First-principles data

| compound | space group | case | theory | remark | result |
|---|---|---|---|---|---|
| NbRu3O8 | C2/m | at 10 GPa | DFT-r2SCAN | - | longest center-to-vertex distance in the Nb coordination polyhedron 1.980 angstrom; ΔV/V -3.414 % |
| MnCoAl4O8 | F-43m | - | DFT-HSE06 | not the ground state | calculated band-gap energy 4.4 eV |
| Ta4ZnSnC2 | P-6m2 | - | DFT-PBEsol | - | electronic DOS in a window of about ±0.2 eV centered on the Fermi energy 0.499 states/eV per atom |
| Pb4SnSe5 | R-3m | under 3 GPa | DFT-HSE06 | - | calculated band-gap energy 0.3 eV |
| Mn4Ni5 | I4/mmm | - | LDA (VWN) | not the ground state | electronic DOS in a window of about ±0.2 eV centered on the Fermi energy 1.132 states/eV per atom; spin polarisation in the vicinity of the Fermi level 42.30 %; maximum site-projected spin moment 2.677 Bohr magnetons |
| V3Se | I-42m | +1.5% [001] uniaxial strain | PET-MAD-S 1.6 (machine-learned potential) | - | strain energy Es 1.925 meV atom⁻¹; uniaxial stress (tension positive) 3.018 GPa |
| VPd2 | Immm | +2% (010) biaxial strain | DFT-PBEsol | - | electronic DOS in a window of about ±0.2 eV centered on the Fermi energy 0.853 states/eV per atom; average Fermi velocity 3.766 10⁵ m/s; strain energy Es 6.394 meV atom⁻¹; average in-plane stress (tensile positive) 3.487 GPa |
| Mn2Cd5Ga | Pbam | - | PET-OMat-S (machine-learned potential) | without LO-TO splitting | maximum zone-center phonon frequency (no LO-TO splitting) 159 cm^-1 |
| Cu2ZnGeTe4 | Fmm2 | - | DFT-r2SCAN | - | V/N 27 A^3/atom |
| BaAgF6 | C2/m | - | DFT-PBEsol | - | formation energy -2.0 eV/atom |
| Cd3HgS2Te2 | Pmm2 | - | DFT-r2SCAN | - | minimum optical phonon frequency ω_min at the Γ point (imaginary modes negative) 15.86 cm^-1 |
| GeSe2 | I-42d | +2.4% (001) biaxial strain | DFT-r2SCAN | - | electron band mass 0.72 m0 |